the Rh6Mg5Y(100) surface (space group Cmmm, #65) (Rh6Mg5Y-terminated, with Rh6Mg5Y beneath) was studied in r2SCAN, where its direction-averaged surface stress (tensile positive) equals 1.7 N/m. The (010) surface of BaSi (space group Cmcm) (ending in Ba over Si) was studied in r2SCAN, where its direction-averaged surface stress (tensile positive) equals 0.8 N/m. Within r2SCAN, the (10-10) surface of CuSCN (space group P63mc) (ending in CuSCN over CuSCN) is found to have a direction-averaged surface stress (tensile positive) of -0.6 N/m. the Sn2BaS4(100) surface (space group Pnma, #62) (Ba-terminated, with 2 S beneath) was studied in r²SCAN+rVV10, where its direction-averaged surface stress (tensile positive) equals -0.9 N/m. the HgCN2(010) surface (space group P2_1/c, #14) (CN2-terminated, with Hg beneath) was studied in r²SCAN+rVV10, where its direction-averaged surface stress (tensile positive) equals 0.7 N/m. Within r2SCAN, the SnNiY(101) surface (space group Pnma, #62) (Y-terminated, with SnNiY beneath) is found to have a direction-averaged surface stress (tensile positive) of 0.3 N/m. Within r2SCAN, the (0001) surface of Nb5N6 (space group P63/mcm) (ending in half a plane of Nb over 3 N) is found to have a direction-averaged surface stress (tensile positive) of -0.1 N/m. Within r2SCAN, the AlPt2Ca2(001) surface (space group C2/c, #15) (terminated by a half-occupied layer of Al, with Ca beneath) is found to have a direction-averaged surface stress (tensile positive) of 1.3 N/m. Within r2SCAN, the FeNbP(210) surface (space group Pnma, #62) (P-terminated, with Nb beneath) is found to have a direction-averaged surface stress (tensile positive) of 3.1 N/m. the TaAgF6(001) surface (space group P4_2/mcm, #132) (terminated by a half-occupied layer of Ag, with 2 F beneath) was studied in r2SCAN, where its direction-averaged surface stress (tensile positive) equals -0.2 N/m. Within r2SCAN, the Pd6Ca2Ge(110) surface (space group C2/m, #12) (Pd-terminated, with Ca beneath) is found to have a direction-averaged surface stress (tensile positive) of 1.0 N/m. Within r2SCAN, the Ni4Ta5P4(001) surface (space group I4/m, #87) (Ni4Ta5P4-terminated, with Ni4Ta5P4 beneath) is found to have a direction-averaged surface stress (tensile positive) of 3.2 N/m. Within r2SCAN, the W2InAgO8(110) surface (space group P2/c, #13) (O-terminated, with O, WO, In and O beneath) is found to have a direction-averaged surface stress (tensile positive) of 0.8 N/m. Within r2SCAN, the kotoite-type Cd3B2O6(001) surface (Cd-terminated, with 2 O beneath) is found to have a direction-averaged surface stress (tensile positive) of -0.4 N/m. the Mo2Er2C3(31-1) surface (space group C2/m, #12) (Mo-terminated, with Er2C3 beneath) was studied in r2SCAN, where its direction-averaged surface stress (tensile positive) equals 1.3 N/m. the Mo2K2O7(100) surface (space group P-1, #2) (O-terminated, with O beneath) was studied in r2SCAN, where its direction-averaged surface stress (tensile positive) equals 0.3 N/m. Within r²SCAN+U, the Mn3As2O8(011) surface (space group P2_1/c, #14) (terminated by a half-occupied layer of O, with Mn, a half-occupied layer of O and As beneath) is found to have a direction-averaged surface stress (tensile positive) of 0.3 N/m. Within r²SCAN+rVV10, the TaBaSe3(10-10) surface (space group P6_3/mmc, #194) (Se-terminated, with Ba beneath) is found to have a direction-averaged surface stress (tensile positive) of -0.1 N/m. the MoTaN(101) surface (space group P4/nmm, #129) (MoN-terminated, with Ta beneath) was studied in r2SCAN, where its direction-averaged surface stress (tensile positive) equals 2.0 N/m. the WC-type MoC(0001) surface (terminated by a half-occupied layer of C, with Mo beneath) was studied in r2SCAN, where its direction-averaged surface stress (tensile positive) equals 0.6 N/m. Within r2SCAN, the Ga4Co3(0001) surface (space group R-3m, #166) (Ga-terminated, with Co beneath) is found to have a direction-averaged surface stress (tensile positive) of 1.3 N/m. Within r2SCAN, the Mn2S3(11-26) surface (space group R-3, #148) (terminated by 3 S, with 4 Mn beneath) is found to have a direction-averaged surface stress (tensile positive) of 1.4 N/m. the HgCu2SiSeS3(010) surface (space group Cm, #8) (Cu-terminated, with S beneath) was studied in r2SCAN, where its direction-averaged surface stress (tensile positive) equals -0.1 N/m. Within r2SCAN, the tetragonal Pt2LaGe2(100) surface (Pt2LaGe2-terminated, with Pt2LaGe2 beneath) is found to have a direction-averaged surface stress (tensile positive) of 2.3 N/m.